{"compound": "H7LuMgTi", "space_group": "P-1, triclinic", "method": "r2SCAN+rVV10", "mean atomic volume [Å^3/atom]": 8.2}
{"compound": "CaO6V2", "space_group": "Pbcn, orthorhombic", "method": "r2SCAN+rVV10", "mean atomic volume [Å^3/atom]": 11.1}
{"compound": "BaFeTe3", "space_group": "Pca21, orthorhombic", "method": "DFT (r2SCAN)", "mean atomic volume [Å^3/atom]": 33.1}
{"compound": "O7Sc8", "space_group": "P2/c, monoclinic", "method": "DFT (r2SCAN)", "mean atomic volume [Å^3/atom]": 11.9}